First-principles data

LDA+SOC run on Cu₂SbTe (space group Amm2) finished: electronic density of states near the Fermi level (within about 0.2 eV) = 0.395 states/eV per atom, mean Fermi velocity ⟨vF⟩ = 7.184 10⁵ m/s
HISS run on W₂NbS₄Te₂ (space group Cm), at 3 GPa finished: calculated energy gap = 0.00 eV
MS-B86bl run on CuW₂Ta₂ (space group I4/mmm) finished: calculated energy gap = 0.00 eV
r²SCAN run on SnSr₄As (space group Cmcm) finished: ρ_calc = 4.203 g/cm³, ⟨dNN⟩ = 3.294 angstrom, a-axis lattice constant = 6.970 angstrom, unit-cell parameter b = 17.56 angstrom, lattice constant c = 7.027 angstrom, mean distance between the tin site and the 9 closest atoms = 3.484 angstrom
PET-OMat-S+D3(BJ) (machine-learned potential) run on Ba₃B₂Ti₃O₁₂ (space group P6̄2m), +0.8% biaxial strain in the (0001) plane finished: elastic strain energy = 1.287 meV/atom, mean biaxial stress (tension positive) = 1.927 GPa
r²SCAN run on PdIr₂Ge₃ (space group P4/mmm) finished: heat of formation = 0.02 eV atom⁻¹
DFT-LDA run on Cd3SnSe4 (space group I-42m) finished: directionally averaged hole effective mass (harmonic mean) = 0.665 m₀
optB88-vdW run on InPd₂Li (space group Fm3̄m) (remark: without LO-TO splitting) finished: maximum zone-center phonon frequency (no LO-TO splitting) = 336 cm⁻¹
PET-OMAD-S (machine-learned potential) run on Cd₂Ir (space group Fm3̄m) finished: volume per atom = 20.7 Å^3/atom
DFT-LDA run on InCa₂KI₆ (space group R3) finished: volume per atom = 39.7 Å^3/atom
GGA-PBEsol run on RhLa₂CaSr (space group P4/mmm) finished: heat of formation = -0.25 eV atom⁻¹
r²SCAN run on Ga₂Au₃PtMg₄ (space group C2) finished: volume per atom = 18.4 Å^3/atom
GGA-PBEsol run on NaNCO (space group R3̄), on the lattice of AgNCO finished: static dielectric constant = 3.8
r2SCAN+SOC run on Ga₂AlLa₃Ba₃Si₃ (space group C2), on the lattice of Ca3La3AlGa2Si3 finished: electronic density of states near the Fermi level (within about 0.4 eV) = 0.553 states/eV per atom
vdW-DF3-opt2 run on Pt₂B (space group P6₃/mmc), +2.25% shear strain between [0001] and [11-20] finished: electronic density of states near the Fermi level (within about 0.2 eV) = 0.574 states/eV per atom, elastic strain energy = -0.205 meV/atom, shearing stress = -0.089 GPa
HSE run on HfNbWC2 (space group R3m) finished: volume per atom = 12.9 Å^3/atom
r²SCAN run on HgNa₂Rb₂P₂ (space group R3̄m) finished: lattice thermal conductivity (κxx + κyy + κzz)/3 at room temperature = 0.704 W/(m·K), κL (⊥ c, 300 K) = 0.674 W/(m·K), lattice thermal conductivity in the c direction at room temperature = 0.766 W/(m·K), directionally averaged lattice thermal conductivity at room temperature without isotope scattering = 0.705 W/(m·K)
r²SCAN run on WSe₃ (space group Pm3̄m), +2.4% biaxial strain in the (001) plane finished: mean biaxial stress (tension positive) = 3.622 GPa
HSE06+D3(BJ) run on Y₄O₄I₃Br (space group Cm) (remark: doubtful) finished: directionally averaged hole effective mass (harmonic mean) = 0.870 m₀
PET-OMAD-S (machine-learned potential) run on Sc6AlN7 (space group Immm), +0.8% biaxial strain in the (001) plane finished: elastic strain energy = 2.009 meV/atom, mean biaxial stress (tension positive) = 3.634 GPa
PET-OMat-S (machine-learned potential) run on In₄GaP₃Bi₂ (space group Imm2) finished: bulk modulus B = 44 GPa
r²SCAN run on SnZn₂SiAs₃P (space group P1) finished: calculated direct gap Eg,dir = 1.230 eV
HISS run on AlGaZnSeS₂Te (space group P1) (remark: doubtful) finished: electron effective mass = 0.25 m₀
HSE run on Ba₃SiSe₅ (space group I4/mcm) finished: calculated energy gap = 2.48 eV; vs measured: Ba3SiSe5 (orthorhombic, Pnma): band gap 2.58 eV
GGA-PBEsol run on ZrTa₂Mg (space group P4mm) (remark: doubtful) finished: mean Fermi velocity ⟨vF⟩ = 2.652 10⁵ m/s, ħω_p,c = 2.620 eV
r²SCAN run on CuYSe₂ (space group P2/m) finished: electron effective mass = 0.37 m₀
HSE run on Pb₃Ge₅ (space group R3m) finished: calculated energy gap = 0.00 eV
HISS run on B₂PAs (space group I4̄2d) finished: calculated energy gap = 2.22 eV
DFT-LDA run on B₂PSb (space group R3m), +2% uniaxial strain along [11-20] finished: lowest zone-center optical phonon frequency (negative if imaginary) = 86.31 cm⁻¹
optPBE-vdW run on Zn₄Cd₄S₅Se₃ (space group R3m) (remark: doubtful: it includes the strain energy of another functional's geometry) finished: heat of formation = -0.72 eV atom⁻¹
r2SCAN+D3(BJ) run on Ti₃Se₂S₄ (space group C2/m), at 4 GPa finished: lowest zone-center optical phonon frequency (negative if imaginary) = 123.4 cm⁻¹
PET-OMAD-S+D3(BJ) (machine-learned potential) run on ZnCdMg₂Te₄ (space group I4̄2m) finished: bulk modulus B = 43 GPa